{"compound": "TaWN", "space_group": "P31m", "system": "(10-10) surface, 9.0 Å film", "method": "r²SCAN+D3(BJ)-ATM", "near-Fermi-level density of states (DOS, window half-width ≈ 0.2 eV) [states/eV per atom]": 0.546}
{"compound": "In3Zn2", "system": "film with its surfaces parallel to the (100) planes, ~11 Å thick", "method": "EV93", "near-Fermi-level density of states (DOS, window half-width ≈ 0.2 eV) [states/eV per atom]": 0.434}
{"compound": "NiRhMg2Sb2", "space_group": "Ibam", "system": "(010) surface, film 12.4 angstroms in thickness", "method": "HSE06", "near-Fermi-level density of states (DOS, window half-width ≈ 0.2 eV) [states/eV per atom]": 0.401}
{"compound": "Sn3TaSSe7", "space_group": "Pm", "system": "2D sheet, 1 ML", "method": "HSE06+D3(BJ)", "near-Fermi-level density of states (DOS, window half-width ≈ 0.2 eV) [states/eV per atom]": 0.114}